According to HSE, the calcium-iron pair (Ca_Ga–Fe_Ga) in hexagonal GaN (charge -1, spin 5/2, about Cs symmetry, nucleus: Ga with 4 N at 1.90 to 1.96 Å, 3.21 Å from the atom with the most spin, mean of 2 alike) has a ⁶⁹Ga quadrupolar coupling constant C_Q of -10.1 MHz, an asymmetry parameter η of 0.84, a spin-up minus spin-down electron count in the atom's Voronoi cell of 0.015 electrons, an integrated s spin density inside the atomic PAW sphere of 0.003 electrons, a site-projected net spin of p character (PAW sphere) of 0.009 electrons and a d-projected spin magnetization within the atom's PAW sphere of 0.005 electrons.
According to DD-PBE0 on HSE06 geometries, the chlorine-lithium pair (Cl_O–Li_Ga) in monoclinic Ga2O3 (charge +1, spin 1, on the Ga site with 4 O at a mean 1.84 Å and the O site with 3 Ga at a mean 1.91 Å, about Cs symmetry, nucleus: Ga with 4 O at 1.82 to 1.89 Å, 1.89 Å from the atom with the most spin, mean of 2 alike) (remark: the sign means little, as η is near 1) has a ⁶⁹Ga quadrupolar coupling constant C_Q of -24.8 MHz.